{"formula": "Al(EtCp) adsorbed on Al-terminated Ni2Al3(10-11)", "xc": "detailed balance with unit sticking on r2SCAN+rVV10//rev-vdW-DF2", "remark": "the same calculation in rev-vdW-DF2 missed its lab check on binding energies", "log₁₀ of the desorption rate coefficient in s⁻¹ at 200 °C": -4.6, "log₁₀ of the desorption rate coefficient in s⁻¹ at 300 °C": -0.8, "log₁₀ of the desorption rate coefficient in s⁻¹ at 400 °C": 1.8}